According to DFT (PBEsol), Mn2GaAlGe2 (space group P4mm) has an electronic density of states at the Fermi level N(E_F) of 0.637 states/eV per atom, a spin polarisation of the electronic states near the Fermi level of -68.91 % and a highest spin moment of any atom of 1.716 μ_B. According to r²SCAN+SOC, Ti (space group Im-3m) has an electronic density of states at the Fermi level N(E_F) of 2.080 states/eV per atom and an avg. Fermi velocity v_F of 2.999 10⁵ m/s. At the rev-vdW-DF2 level, CuBiH4 (space group Cmmm) shows an electronic density of states at the Fermi level N(E_F) of 0.196 states/eV per atom. According to DFT-LDA, Mg7La (space group P4/mmm) (ε_biax = +2% in the (001) plane) has an electronic density of states at the Fermi level N(E_F) of 0.573 states/eV per atom. At the DFT-LDA level, CoB (space group Cmcm) (-1.2% [100] uniaxial strain) shows an electronic density of states at the Fermi level N(E_F) of 0.311 states/eV per atom, an avg. Fermi velocity v_F of 3.509 10⁵ m/s, a strain energy E_s of 0.929 meV/atom and a σ_uniaxial (tensile > 0) of -3.191 GPa. According to DFT-LDA, PdAg (space group P-6m2) has an electronic density of states at the Fermi level N(E_F) of 0.453 states/eV per atom and an avg. Fermi velocity v_F of 7.023 10⁵ m/s. According to DFT (PBE), Cu7Al (space group P2/m) has an electronic density of states at the Fermi level N(E_F) of 0.323 states/eV per atom. According to DFT-LDA, Cd4S2TeSe (space group P4mm) has an electronic density of states at the Fermi level N(E_F) of 0.128 states/eV per atom. According to PBE+SOC, ZrTaCu2 (space group Pmma) has an electronic density of states at the Fermi level N(E_F) of 1.016 states/eV per atom. According to DFT (PBE), NiCuAl (space group P3m1) (+2.4% biaxial strain in the (10-10) plane) has an electronic density of states at the Fermi level N(E_F) of 0.519 states/eV per atom, an avg. Fermi velocity v_F of 5.099 10⁵ m/s and an average of the two in-plane principal stresses (tension taken as positive) of 4.884 GPa. At the DFT (PBE) level, tetrataenite (NiFe) shows an electronic density of states at the Fermi level N(E_F) of 0.620 states/eV per atom, an avg. Fermi velocity v_F of 4.759 10⁵ m/s, a spin polarisation of the electronic states near the Fermi level of -28.86 % and a highest spin moment of any atom of 2.564 μ_B. As measured, Fe0.5Ni0.5 (alloy, Fm-3m) has an ordered moment of 2.54 μB (single crystal, for Fe, 300 K, disordered, neutron scattering). According to r2SCAN meta-GGA, RuNiGe2 (space group P21) has an electronic density of states at the Fermi level N(E_F) of 0.131 states/eV per atom. At the vdW-DF-cx level, SrAg5 (space group P6/mmm) (remark: doubtful) shows an electronic density of states at the Fermi level N(E_F) of 0.408 states/eV per atom. At the rSCAN level, Ti2CN (space group P4/mmm) shows an electronic density of states at the Fermi level N(E_F) of 0.291 states/eV per atom and an avg. Fermi velocity v_F of 6.564 10⁵ m/s. According to DFT (PBE), Ni2AgSn (space group Fm-3m) has an electronic density of states at the Fermi level N(E_F) of 0.581 states/eV per atom and an avg. Fermi velocity v_F of 6.088 10⁵ m/s. According to PW91+SOC, Sn2CGe (space group P-4m2) has an electronic density of states at the Fermi level N(E_F) of 0.114 states/eV per atom.